DFT results

r2SCAN+rVV10 gives the reaction O-[C4H12NSi]* + Hf(MeCp)2Me2 → O-Hf(MeCp)2Me* + [C4H12NSi]Me (Hf(MeCp)2Me2 = dimethylbis(methylcyclopentadienyl)hafnium) at a full inhibitor layer of bis(dimethylamino)dimethylsilane (bound by SiMe2(NMe2)2 + H* → SiC4H12N* + C2H7N; 1.7 per nm²), less one molecule per cell, on amorphous HfO2 with 6.7 OH per nm² (1.19 nm² cell) (remark: an unconfirmed saddle; one patch of a glass that a learned potential made; other bonds change too) a Si–C distance of the forming or breaking bond in the activated complex of 2.37 Å, a Hf–O distance of the forming or breaking bond in the activated complex of 2.46 Å, a Si–O distance of the forming or breaking bond in the activated complex of 1.71 Å and a Hf–C distance of the forming or breaking bond in the activated complex of 2.42 Å.

r2SCAN+rVV10 predicts that the reaction O-[C3H9Si]* + Mo(MeCp)(CO)2(NO) → O-Mo(CO)2(NO)* + [C3H9Si]MeCp (Mo(MeCp)(CO)2(NO) = dicarbonyl(methylcyclopentadienyl)(nitrosyl)molybdenum) at a full inhibitor layer of (dimethylamino)trimethylsilane (bound by SiMe3(NMe2) + H* → SiC3H9* + C2H7N; 2.7 per nm²) on amorphous Al<sub>2</sub>O<sub>3</sub> with 7.2 OH/nm² (1.11 nm² supercell) (remark: one patch of a glass that a learned potential made; the slab has a lower form) has a Si–C distance of the forming or breaking bond in the activated complex of 2.30 Å, a Mo–O distance of the forming or breaking bond in the activated complex of 2.15 Å, a Si–O distance of the forming or breaking bond in the activated complex of 1.85 Å, a reacting Mo-C distance at the transition state, shortest of 5 of 2.41 Å and a maximum reacting Mo-C separation at the transition state among 5 of 3.39 Å.

r2SCAN+rVV10 gives the reaction O-[C3H9Si]* + ZnEt2 → O-ZnEt* + [C3H9Si]Et (ZnEt2 = diethylzinc) at a full inhibitor layer of (dimethylamino)trimethylsilane (bound by SiMe3(NMe2) + H* → SiC3H9* + C2H7N; 2.8 per nm²), less one molecule per cell, on amorphous SiO<sub>2</sub> with 4.1 OH/nm² (1.45 nm² supercell) (remark: one patch of a glass that a learned potential made; the slab has a lower form) a Si–C distance of the forming or breaking bond in the activated complex of 2.26 Å, a Zn–O distance of the forming or breaking bond in the activated complex of 1.98 Å, a Si–O distance of the forming or breaking bond in the activated complex of 1.92 Å and a Zn–C distance of the forming or breaking bond in the activated complex of 2.17 Å.